DFT results

Crystal	Space group	System	Method	Remark	Result
cubic cobalt monosilicide	P2_13	self-supporting film (orientation (100), thickness 0.44 nm), 8 layers of atoms, each face ending in cobalt and silicon, cut 1.32 Å above the Co/Si layer beneath	PBEsol on rescaled r2SCAN geometries	not checked against measurements	formation energy per atom relative to the parent bulk crystal at 0 K 0.875 eV/atom; surface excess energy based on nominal area at 0 K 2.91 J/m²
cubic ruthenium aluminide	Pm-3m	freestanding NW (wire axis ∥ [111], D = 1.56 nm), 74 atoms/cell, cell formula Al37Ru37	RPBE on rescaled r2SCAN geometries	not checked against measurements	formation energy per atom relative to the parent bulk crystal at 0 K 0.484 eV/atom; surface excess energy based on nominal area at 0 K 2.22 J/m²
cubic molybdenum	Im-3m	self-supporting film (orientation (100), thickness 2.37 nm), 15-layer slab	RPBE on rescaled r2SCAN geometries	not checked against measurements	formation energy per atom relative to the parent bulk crystal at 0 K 0.254 eV/atom; surface excess energy based on nominal area at 0 K 3.03 J/m²
cubic aluminum	Fm-3m	freestanding NW (wire axis ∥ [110], D = 0.46 nm), periodic cell containing 3 atoms	r2SCAN	not checked against measurements	formation energy per atom relative to the parent bulk crystal at 0 K 1.163 eV/atom; surface excess energy based on nominal area at 0 K 1.36 J/m²
cubic cobalt	Fm-3m	self-supporting film (orientation (111), thickness 1.2 nm), 6-layer slab	r2SCAN on rescaled PBEsol geometries	not checked against measurements	formation energy per atom relative to the parent bulk crystal at 0 K 0.266 eV/atom; surface excess energy based on nominal area at 0 K 2.40 J/m²
tetragonal molybdenum disilicide	I4/mmm	freestanding NW (wire axis ∥ [110], D = 1.65 nm), 72 atoms/cell, cell formula Mo24Si48	r2SCAN	not checked against measurements	formation energy per atom relative to the parent bulk crystal at 0 K 0.497 eV/atom; surface excess energy based on nominal area at 0 K 2.45 J/m²
cubic copper	Fm-3m	freestanding NW (wire axis ∥ [110], D = 0.76 nm), periodic cell containing 10 atoms	RPBE on rescaled r2SCAN geometries	not checked against measurements	formation energy per atom relative to the parent bulk crystal at 0 K 0.518 eV/atom; surface excess energy based on nominal area at 0 K 1.30 J/m²
TaN	P-6m2	free-standing 0.72 nm thick (0001) film, 5 atomic layers, both faces Ta-terminated	r2SCAN	not checked against measurements; magnetic here, unlike the bulk, perhaps spuriously	energy per atom relative to the bulk crystal at 0 K (excess atoms referenced to Ta metal) 0.624 eV/atom; 0 K surface excess energy per nominal area with a metallic Ta reservoir for off-stoichiometric atoms 3.35 J/m²
tetragonal copper dialuminide	I4/mcm	freestanding NW (wire axis ∥ [110], D = 0.8 nm), 30 atoms/cell, cell formula Al20Cu10	RPBE on rescaled r2SCAN geometries	not checked against measurements	formation energy per atom relative to the parent bulk crystal at 0 K 0.523 eV/atom; surface excess energy based on nominal area at 0 K 1.13 J/m²
cubic silver	Fm-3m	self-supporting film (orientation (111), thickness 2.37 nm), 10-layer slab	r2SCAN	not checked against measurements	formation energy per atom relative to the parent bulk crystal at 0 K 0.082 eV/atom; surface excess energy based on nominal area at 0 K 0.90 J/m²
RhAl	Pm-3m	free-standing 4 nm thick (110) film, 19 atomic layers	RPBE on rescaled r2SCAN geometries	not checked against measurements	formation energy per atom relative to the parent bulk crystal at 0 K 0.068 eV/atom; surface excess energy based on nominal area at 0 K 1.60 J/m²
tetragonal titanium aluminide	P4/mmm	freestanding NW (wire axis ∥ [100], D = 0.45 nm), indices of the four-atom cell, 4 atoms per repeat, as Al2Ti2	PBEsol on rescaled r2SCAN geometries	not checked against measurements	formation energy per atom relative to the parent bulk crystal at 0 K 1.984 eV/atom; surface excess energy based on nominal area at 0 K 2.27 J/m²
orthorhombic nickel monosilicide	Pnma	freestanding NW (wire axis ∥ [001], D = 0.57 nm), 12 atoms/cell, cell formula Ni6Si6	PBEsol on rescaled r2SCAN geometries	not checked against measurements; partly reconstructed from the ideal cut	formation energy per atom relative to the parent bulk crystal at 0 K 1.209 eV/atom; surface excess energy based on nominal area at 0 K 2.34 J/m²
cubic iridium	Fm-3m	freestanding NW (wire axis ∥ [100], D = 1.23 nm), periodic cell containing 32 atoms	r2SCAN	not checked against measurements	formation energy per atom relative to the parent bulk crystal at 0 K 0.984 eV/atom; surface excess energy based on nominal area at 0 K 3.39 J/m²
hexagonal osmium	P6_3/mmc	self-supporting film (orientation (0001), thickness 2.38 nm), 11-layer slab	PBEsol on rescaled r2SCAN geometries	not checked against measurements	formation energy per atom relative to the parent bulk crystal at 0 K 0.248 eV/atom; surface excess energy based on nominal area at 0 K 3.38 J/m²
hexagonal tungsten carbide	P-6m2	self-supporting film (orientation (0001), thickness 1.85 nm), 13-layer slab, W-terminated on both sides	r2SCAN	not checked against measurements	energy per atom relative to the bulk crystal at 0 K (excess atoms referenced to W metal) 0.250 eV/atom; 0 K surface excess energy per nominal area with a metallic W reservoir for off-stoichiometric atoms 3.54 J/m²
cubic gold	Fm-3m	freestanding NW (wire axis ∥ [111], D = 0.77 nm), periodic cell containing 19 atoms	RPBE on rescaled r2SCAN geometries	not checked against measurements; partly reconstructed from the ideal cut	formation energy per atom relative to the parent bulk crystal at 0 K 0.407 eV/atom; surface excess energy based on nominal area at 0 K 0.69 J/m²
TiSi	Pnma	free-standing 0.18 nm thick (010) film, 1 atomic layer	RPBE on rescaled r2SCAN geometries	not checked against measurements; partly reconstructed from the ideal cut	formation energy per atom relative to the parent bulk crystal at 0 K 2.002 eV/atom; surface excess energy based on nominal area at 0 K 1.93 J/m²
cubic cobalt aluminide	Pm-3m	freestanding NW (wire axis ∥ [110], D = 1.31 nm), 48 atoms/cell, cell formula Al24Co24	PBEsol	not checked against measurements	formation energy per atom relative to the parent bulk crystal at 0 K 0.628 eV/atom; surface excess energy based on nominal area at 0 K 2.94 J/m²
NiAl	Pm-3m	free-standing 0.61 nm diameter [110] nanowire, 10 atoms per repeat, as Al5Ni5	RPBE on rescaled r2SCAN geometries	not checked against measurements	formation energy per atom relative to the parent bulk crystal at 0 K 1.002 eV/atom; surface excess energy based on nominal area at 0 K 2.00 J/m²
cubic ruthenium monosilicide	Pm-3m	self-supporting film (orientation (111), thickness 0.76 nm), 9-layer slab, Si-terminated on both sides	r2SCAN	not checked against measurements	energy per atom relative to the bulk crystal at 0 K (excess atoms referenced to diamond-structure Si) 0.333 eV/atom; 0 K surface excess energy per nominal area with a diamond-cubic silicon reservoir for off-stoichiometric atoms 1.63 J/m²
hexagonal ruthenium	P6_3/mmc	self-supporting film (orientation (10-10), thickness 0.47 nm), 4 atomic layers thick, outermost Ru layer on each side 0.78 Å from the subsurface layer before relaxation	RPBE on rescaled r2SCAN geometries	not checked against measurements	formation energy per atom relative to the parent bulk crystal at 0 K 0.950 eV/atom; surface excess energy based on nominal area at 0 K 2.58 J/m²
cubic nickel disilicide	Fm-3m	self-supporting film (orientation (111), thickness 0.31 nm), 3 atomic layers thick, Si surface and Ni subsurface layers on each side, 0.78 Å apart before relaxation	RPBE on rescaled r2SCAN geometries	not checked against measurements	formation energy per atom relative to the parent bulk crystal at 0 K 0.501 eV/atom; surface excess energy based on nominal area at 0 K 0.93 J/m²
tetragonal titanium trialuminide	I4/mmm	self-supporting film (orientation (001), thickness 0.64 nm), D022 structure, 3 atomic layers, both faces Al-terminated	RPBE on rescaled r2SCAN geometries	not checked against measurements	energy per atom relative to the bulk crystal at 0 K (excess atoms referenced to Al metal) 0.352 eV/atom; 0 K surface excess energy per nominal area with a metallic Al reservoir for off-stoichiometric atoms 1.13 J/m²
tetragonal tungsten disilicide	I4/mmm	self-supporting film (orientation (110), thickness 1.82 nm), 8-layer slab	PBEsol on rescaled r2SCAN geometries	not checked against measurements	formation energy per atom relative to the parent bulk crystal at 0 K 0.236 eV/atom; surface excess energy based on nominal area at 0 K 2.57 J/m²
tetragonal tantalum arsenide	I4_1md	self-supporting film (orientation (112), thickness 1.12 nm), 10 atomic planes, top and bottom surfaces differ, upper one terminated by Ta	RPBE on rescaled r2SCAN geometries	not checked against measurements	formation energy per atom relative to the parent bulk crystal at 0 K 0.325 eV/atom; surface excess energy based on nominal area at 0 K 1.65 J/m²
cubic tantalum	Im-3m	self-supporting film (orientation (110), thickness 2.34 nm), 10-layer slab	r2SCAN	not checked against measurements	formation energy per atom relative to the parent bulk crystal at 0 K 0.246 eV/atom; surface excess energy based on nominal area at 0 K 2.55 J/m²
MoP	P-6m2	free-standing 1.2 nm diameter [10-10] nanowire, 44 atoms per repeat, as Mo22P22	RPBE on rescaled r2SCAN geometries	not checked against measurements	formation energy per atom relative to the parent bulk crystal at 0 K 0.652 eV/atom; surface excess energy based on nominal area at 0 K 2.15 J/m²
cubic titanium nitride	Fm-3m	freestanding NW (wire axis ∥ [100], D = 0.96 nm), 32 atoms/cell, cell formula Ti16N16	r2SCAN	not checked against measurements; magnetic here, unlike the bulk, perhaps spuriously	formation energy per atom relative to the parent bulk crystal at 0 K 0.468 eV/atom; surface excess energy based on nominal area at 0 K 1.89 J/m²
orthorhombic titanium disilicide	Fddd	freestanding NW (wire axis ∥ [100], D = 0.58 nm), a < b < c setting, 9 atoms per wire unit cell, composition Ti3Si6	PBEsol on rescaled r2SCAN geometries	not checked against measurements; partly reconstructed from the ideal cut	formation energy per atom relative to the parent bulk crystal at 0 K 1.276 eV/atom; surface excess energy based on nominal area at 0 K 2.13 J/m²
cubic Al1 Ir1	Pm-3m	self-supporting film (orientation (100), thickness 0.45 nm), 3-layer slab, Al-terminated on both sides	PBEsol on rescaled r2SCAN geometries	not checked against measurements	energy per atom relative to the bulk crystal at 0 K (excess atoms referenced to Al metal) 0.591 eV/atom; 0 K surface excess energy per nominal area with a metallic Al reservoir for off-stoichiometric atoms 1.59 J/m²